Computed values

Q: What does DFT (LDA) give for Ag1 Au1 Cl6 (R3̄)?
A: The volume is 21.2 Å^3/atom.

Q: What does hybrid DFT (HSE06) give for As1 Ga6 P4 Sb1 (P3m1)?
A: The volume is 22.1 Å^3/atom.

Task: estimate the MACE-MPA-0+D3(BJ) (machine-learned potential) result for Ga1 K2 Lu1 O4 (P2/m).
Answer: volume 13.7 Å^3/atom

Task: estimate the DFT (PBEsol) result for Ni1 Si1 Y1 (P4/nmm).
Answer: volume 17.2 Å^3/atom

Q: What does DFT (PBEsol) give for Cs1 I1 O6 Ti1 (P312) ((0001) biaxial strain, ε = -2%)?
A: The volume is 16.9 Å^3/atom.

Q: What does TM give for ordered NbGe₀.₂₅Sn₀.₇₅ (P4̄3m)?
A: The volume is 28.7 Å^3/atom.

Q: What does DFT (PBEsol) give for Br2 Co1 F2 K2 (C2/m)?
A: The volume is 22.0 Å^3/atom.

Q: What does MACE-MPA-0 (machine-learned potential) give for RuCuAl2 (Cmmm)?
A: The volume is 13.3 Å^3/atom.